Calculated properties

1. Sn5GeSi4 (Cm): DFT-r2SCAN a 14.09 Å, b-axis length 4.256 Å, c 10.45 Å, mass per unit volume 4.734 g/cm^3, mean nearest-neighbour (NN) spacing 2.554 Å, interaxial angle β in the conventional cell 119.4 degrees
2. MoV3Ge8 (Immm): DFT-r2SCAN a 4.634 Å, b-axis length 8.178 Å, c 9.261 Å, mass per unit volume 7.853 g/cm^3, mean nearest-neighbour (NN) spacing 2.642 Å